First-principles data

| crystal | symmetry | system | functional | calculated Eg [eV] |
|---|---|---|---|---|
| SrNi2Ge | R-3m | - | HISS | 0.00 |
| Fe2NiGa | F-43m | (110) surface, 4.0 Å film | DFT-HSE06 | 0.00 |
| MoRh4 | I4/m | (110) surface, 8.5 Å film | DFT-HSE06 | 0.00 |
| TaNb2Mo3 | Pmma | (001) surface, 9.6 Å film | HSE12s+SOC | 0.00 |
| LiH2N | C2/c | sheet, 1 layer | HISS | 4.79 |
| Ni2In3 | #164 | - | DFT-r2SCAN | 0.00 |
| ZrAuIn | - | (10-10) film, about 12 Å thick (on the ordered crystal's own axes), with Cu for the outermost Au | DFT-HSE06 | 0.00 |
| (110)-oriented Zr3Pd5 surface | #123 | 9.7 Å film | DFT-HSE06 | 0.00 |
| BiPS | #62 | - | DFT-HSE06 | 0.00 |
| (100)-oriented RuNi4Al5 surface | #12 | 11.8 Å film | HISS | 0.00 |
| Nb2AgF12 | #2 | - | r2SCAN-L | 0.00 |
| (001)-oriented Nb2Mo surface | #139 | 14.6 Å film | DFT-r2SCAN | 0.00 |